AsNa3 (P6_3/mmc) by r²SCAN -> crystal density 2.42 g/cm3, formation energy with respect to competing phases -243 meV per atom, cohesive energy (E_coh) 2.08 eV atom⁻¹; vs measured: density 2.328 g/cm³ (hexagonal)
Cl4MoO (I4), ISPIN = 1 by r2SCAN+U+rVV10 -> crystal density 3.05 g/cm3
Th2Zn17-type Sm2Zn17 by r²SCAN -> crystal density 7.88 g/cm3, formation energy with respect to competing phases -9 meV per atom, DOS(E_F) 0.20 per eV per atom
K2PdBr4 (P4/mmm) by r2SCAN+rVV10 -> crystal density 3.67 g/cm3, cohesive energy (E_coh) 3.07 eV atom⁻¹; vs measured: density 3.559 g/cm³